First-principles data

Pd₂Au₈Al (C2/m), (100) surface, 20.7 Å film
functional: DFT (PBEsol)
DOS within ~0.2 eV of E_F: 0.381 states/eV per atom

PtBiSb (P2₁3)
functional: r²SCAN+SOC
remark: doubtful: it includes the strain energy of another functional's geometry
ΔE_f: -0.34 eV per atom

TeSe3O8 (Pm)
functional: rev-vdW-DF2
volume: 14.4 A^3/atom

YZnNiGe₂ (I4̄m2), (100) surface, 8.0 Å film
functional: HSE06 hybrid DFT
remark: doubtful: it includes the strain energy of another functional's geometry
surface formation energy: 1.40 J m⁻²

CaCuPtO₄ (Imma), neutral point defect Vac_Cu, 28-atom cell
functional: PBEsol+DMFT
largest persistent d-electron local moment in the paramagnet: 0.947 μ_B
largest instantaneous d-shell moment m_inst: 0.990 μ_B

La₅Ag₄Cu (P4/mmm), (101) surface, 7.2 Å film
functional: r2SCAN meta-GGA
WF: 3.04 eV

Sc₆TeO₁₂ (R3̄), point defect Pb_Sc, 1 in 12
functional: DFT (PBEsol)
remark: doubtful: the cell isn't fully relaxed
total magnetization of the cell: 0.926 μ_B
largest on-site spin moment: 0.174 μ_B

Ag₃PO₄ (R3c), neutral point defect Vac_Ag, 32-atom cell, from the pure elements
functional: HSE06 hybrid DFT
remark: doubtful: it includes the strain energy of another functional's geometry
formation energy: 1.29 eV

CdZn₃Se₂Te₂ (R3m)
functional: PET-OMat-S (machine-learned potential)
ΔE_f: -0.56 eV per atom

AuInSn (F-43m)
functional: WC
remark: doubtful
DOS within ~0.4 eV of E_F: 0.343 states/eV per atom

Sr2UCu2S5 (C2/m), neutral Cu vacancy, 30-atom cell, from the pure elements
functional: SevenNet-l3i5 (machine-learned potential)
formation energy: -0.10 eV

WPt (Amm2), point defect Pd_Pt (next to 4 Pt and 8 W), 1 in 18
functional: DFT (PBEsol)
DOS within ~0.4 eV of E_F: 0.602 states/eV per atom

In₇GaP₈ (Fmm2), point defect Cd_In (site 1 of 3), 1 in 14
functional: DFT-LDA
calculated maximum bandgap in the neighbourhood of the Fermi energy: 0.437 eV
calculated HOMO-LUMO energy gap ΔE_HL: 0.000 eV

IrAsTe (Pmn2₁), neutral point defect Vac_Ir, 24-atom cell
functional: r2SCAN meta-GGA
average outward displacement of the defect's nearest neighbors: 0.013 Å
maximum host-atom displacement: 0.163 Å

Ba₃Mg₂ (P4/mmm), (110) surface, 9.1 Å film
functional: MS-PBEl
remark: doubtful: it includes the strain energy of another functional's geometry
surface formation energy: 0.36 J m⁻²

Sc6Ir3RhSn2 (I4mm)
functional: r2SCAN meta-GGA
DOS within ~0.4 eV of E_F: 0.422 states/eV per atom
excess enthalpy over a mechanical mixture of P4/mmm Sc₃Ir₂Sn and P4/mmm Sc₃Rh₂Sn: -2.714 meV per atom

CaNi3Si2 (P6/mmm), Ge substituting for Si, 1 in 12
functional: r²SCAN+rVV10
remark: doubtful: it includes the strain energy of another functional's geometry
substitution energy E_sub: 0.48 eV

ZrIr2 (I41/amd), (001) surface, 6.2 Å film
functional: HSE06 hybrid DFT
calculated energy gap: 0.00 eV
observed: bulk ZrIr2 (Laves, Fd-3m): band gap = 0 eV (a metal, no gap)

Ir3Co4 (R-3m)
functional: DFT (PBEsol)
DOS within ~0.2 eV of E_F: 1.205 states/eV per atom
spin polarization near E_F: -22.71 %
G_Hill: 161.5 GPa
Young's modulus (Voigt–Reuss–Hill average): 407.9 GPa
elastic tensor component C11: 575.6 GPa
elastic tensor component C12: 188.5 GPa

Sc₃HfCu₂ (P4mm)
functional: r2SCAN meta-GGA
lowest Γ-point phonon frequency excluding acoustic modes (imaginary reported as negative): 73.53 cm^-1

LaRh2SbAs (P4/nmm), (100) surface, 8.8 Å film
functional: r²SCAN+rVV10
remark: doubtful: it includes the strain energy of another functional's geometry
surface formation energy: 1.30 J m⁻²

NbMo₇ (P4/mmm), point defect Ta_Nb, 1 in 4
functional: r2SCAN meta-GGA
DOS within ~0.4 eV of E_F: 0.500 states/eV per atom

TiCo7 (Fm-3m)
functional: r2SCAN meta-GGA
remark: doubtful
unit-cell edge length a: 7.128 Å

Sr₃YZn₄ (P4/mmm), neutral point defect Vac_Zn (5-fold site), 32-atom cell
functional: AM05
DOS within ~0.4 eV of E_F: 0.710 states/eV per atom